Calculated properties

PBE+D3 predicts that trigonal lanthanum lutetium oxide (space group P3m1) (remark: doubtful) has an average electron effective mass of 0.98 m₀.

MACE-MPA-0 (machine-learned potential) gives a (010)-oriented orthorhombic Pd5PtSi3 surface (space group Amm2) (16.7 Å film) a surface energy σ of 1.42 J m-2.

optB88-vdW gives a neutral Mn vacancy in Na2MnCoAs2 (space group P-4m2) (24-atom cell, from the pure elements) (remark: doubtful: it includes the strain energy of another functional's geometry) a defect formation enthalpy ΔHf of 0.47 eV.

PBE gives the (100) surface of CsMoFeP2 (space group I-4m2) (5.9 Å film) a net magnetic moment μ of 0.47 μB/atom.

GFN1-xTB (tight binding) predicts that monoclinic Mo2W2S7Se (space group Cm) has a calculated widest DOS gap near the Fermi level EF of 1.185 eV and a calculated gap between the highest occupied and lowest unoccupied levels of 1.185 eV.

PBEsol predicts that Sn at the Bi position (Sn_Bi) (site 2 of 3) in a sheet of In2SbBi (1 in 6) (remark: doubtful) has a near-Fermi-level density of states (DOS, window half-width ≈ 0.4 eV) of 0.351 states/eV per atom.

MACE-MPA-0+D3(BJ) (machine-learned potential) predicts that Si at the P position (Si_P) (next to 1 Al and 3 Ga) in monoclinic Ga4InAlP4As2 (space group Cm) (1 in 12) has a substitution energy E_sub of 1.28 eV.

PET-OMat-S (machine-learned potential) predicts that monoclinic Sb2STe2 (space group C2/m) has a mean atomic volume of 32.8 Å^3/atom.

r2SCAN predicts that a (110)-oriented tetragonal TiHfC2 surface (space group P4/mmm) (6.7 Å film) (remark: doubtful: it includes the strain energy of another functional's geometry) has a surface energy σ of 1.77 J m-2.

PBE+D3(BJ) predicts that a sheet of 2H-NbS2 (space group P63/mmc) (2 layers) has a near-Fermi-level density of states (DOS, window half-width ≈ 0.2 eV) of 0.852 states/eV per atom.

PET-MAD-S 1.6 (machine-learned potential) predicts that triclinic Al4In6As8SbP (space group P1) has a mean atomic volume of 26.4 Å^3/atom.

RPBE gives beta-gallium oxide (space group C2/m) a calculated bandgap energy of 2.03 eV. In the lab, Ga2O3 (C2/m) shows a band gap of 4.8 eV (β, 298 K).

PBE predicts that Zn at the Co position (Zn_Co) in skutterudite cobalt triphosphide (25% Zn) (remark: doubtful) has a near-Fermi-level density of states (DOS, window half-width ≈ 0.4 eV) of 0.244 states/eV per atom.

revPBE predicts that a (11-20)-oriented trigonal Al2GaP3 surface (space group P3m1) (5.8 Å film) has an ionization energy of 5.40 eV.

PBE gives orthorhombic CoCd3Se2S2 (space group Amm2) a net magnetic moment μ of 0.38 μB/atom.

PBE+D3(BJ) gives a two-dimensional structure of delta-gallium selenide (space group P63mc) (3 layers) a cleavage energy Ecl of 0.30 J m-2.

Vashishta (force field) gives the (10-10) surface of wurtzite InP (space group P63mc) (10.8 Å film) a surface energy σ of 0.50 J m-2. When InP (F-43m) is measured, the surface energy is 0.86 J/m² ((110) face, fracture surface energy).

PBE gives the (11-20) surface of WMoB4 (space group R3m) (7.5 Å film) a near-Fermi-level density of states (DOS, window half-width ≈ 0.2 eV) of 0.440 states/eV per atom.

PBEsol gives the (111) surface of Ru (space group Fm-3m) (4.4 Å film) a calculated bandgap energy of 0.00 eV. As measured, bulk Ru (hexagonal, P63/mmc) has a band gap of 0 eV (a metal, no gap).

RPBE predicts that a (100)-oriented tetragonal tin dioxide surface (space group P42/nmc) (14.4 Å film) has a calculated direct gap Eg,dir of 0.580 eV. Measurements on bulk SnO2 (rutile, P42/mnm) find a band gap of 3.7 eV.

PBE+D3(BJ) predicts that brucite MgH2O2 (space group P-3m1) has an average electron effective mass of 0.43 m₀.

r2SCAN+D3(BJ) predicts that rhombohedral TaSTe (space group R3m) has a unit-cell edge length a of 3.496 Å, a lattice parameter c of 19.70 Å, a ρ_calc of 8.137 g/cc, an avg. NN distance rNN of 2.576 Å and a mean interlayer distance of 6.567 Å.

PBEsol predicts that cubic Ru3Sb (space group Pm-3m) has a mean atomic volume of 14.9 Å^3/atom.

HSE06 predicts that a neutral Te vacancy (site 3 of 6) in a sheet of ScBiSb2Te6 (20-atom cell) (remark: doubtful) has a conduction band minimum below the vacuum level of 4.29 eV.

MACE-MPA-0 (machine-learned potential) gives trigonal NaK3TeSeO8 (space group P3m1) (remark: doubtful: the cell and its end members may not have kept one structure) a mixing energy relative to K3NaSe2O8 and K3NaTe2O8 in the P-3m1 structure of 6.996 meV per atom.

rev-vdW-DF2 gives WMoO6 (space group P21/m) a unit-cell edge length a of 3.840 Å, a unit-cell edge length b of 3.738 Å, a lattice parameter c of 14.21 Å and a β angle of the conventional unit cell of 90.30 °.

r2SCAN gives As at the Ge position (As_Ge) in monoclinic Al2Y2GeSi (space group C2/m) (16.7% As) a near-Fermi-level density of states (DOS, window half-width ≈ 0.4 eV) of 0.262 states/eV per atom.

PBEsol predicts that monoclinic SnAl3Y2Si (space group Cm) has a minimum optical phonon frequency ω_min at the Γ point (imaginary modes negative) of 103.1 cm^-1.

PBEsol gives a (110) thin film of Ni3Pd (about 8 Å thick ({111} on the underlying cubic axes)) a net magnetic moment μ of 0.62 μB/atom.

rSCAN predicts that a (0001)-oriented hexagonal Ti3Pb surface (space group P63/mmc) (9.4 Å film) has a near-Fermi-level density of states (DOS, window half-width ≈ 0.2 eV) of 1.419 states/eV per atom.

PBE gives Se at the Cl position (Se_Cl) in hexagonal lanthanum chloride (space group P63/m) (1 in 18) a substitution energy E_sub of 2.84 eV.

LDA predicts that a (11-20)-oriented rhombohedral PdCo surface (space group R-3m) (5.4 Å film) has a near-Fermi-level density of states (DOS, window half-width ≈ 0.2 eV) of 1.371 states/eV per atom, a spin polarisation of the electronic states near the Fermi level of -79.52 % and a max. atomic spin moment ms of 2.033 μ_B.